Simulation summary

Formula & Space group & System & Theory & Result \\
\hline
Cd1 S1 Se1 Zn1 & Pmm2 & (100) biaxial strain, ε = +0.75% & r²SCAN & volume 24.1 Å^3/atom \\
Ga4 S1 Se2 Te1 & P3m1 & P3m1 ordered phase, 25% dissimilar pairs & HSE06@PBE & theoretical energy gap 1.22 eV \\